magnesium vanadium oxide (Mg3V2O8) [Cmce] was studied in r2SCAN+rVV10 (remark: without LO-TO splitting), where its highest Γ-point phonon frequency equals 929 1/cm.